Within GGA-PBEsol, Ga2HfO5 in Cmcm is found to have a CBM effective mass of 0.35 m₀.
Cs2TeCl4I2 in #87 was studied in r2SCAN meta-GGA, where its CBM effective mass equals 0.42 m₀.
Ba3SrZn3Cl14 in P31m was studied in r2SCAN meta-GGA, where its CBM effective mass equals 0.46 m₀.
Within r2SCAN+D3(BJ), C6H4BBrO2 in #15 is found to have a CBM effective mass of 1.65 m₀.
Within HSE06+D3, I3F in #36 (remark: doubtful) is found to have a CBM effective mass of 0.50 m₀.
Within SCAN, SrAg2GeS4 in #31 ((100) plane strained biaxially by +3%) is found to have a CBM effective mass of 0.23 m₀.
C2H4N2O2 in #14 was studied in LAK, where its CBM effective mass equals 1.20 m₀.
Within revTPSS, ordered Si0.5Sn0.5 in #156 is found to have a CBM effective mass of 0.12 m₀.
Within MS0, C2Cl4N3P in #63 (remark: doubtful) is found to have a CBM effective mass of 5.29 m₀.
beta-Si3N4 (-0.8% uniaxial strain parallel to [0001]) was studied in r2SCAN+rVV10, where its CBM effective mass equals 0.49 m₀. As measured, Si3N4 (amorphous) has an electron mass of 0.5 m_e (film, approximate value).
WSSe in #156 was studied in HSE06+D3, where its CBM effective mass equals 0.37 m₀.
Within EV93, Mg3STe2 in Imm2 is found to have a CBM effective mass of 0.26 m₀.
Within r2SCAN meta-GGA, CuMnO2 in #2 (-1% uniaxial strain parallel to [100]) is found to have a CBM effective mass of 1.03 m₀.
TlI-type SnS was studied in optB88-vdW, where its CBM effective mass equals 0.22 m₀. Measurements on SnS (orthorhombic, Pnma) find an electron mass of 0.45 m_e (density-of-states).
NaLiZnO2 in P3m1 (-2.4% uniaxial strain along [0001]) was studied in GGA-PBEsol, where its CBM effective mass equals 0.27 m₀.
Ba3HfSnO7 in #107 was studied in mBJ, where its CBM effective mass equals 0.62 m₀.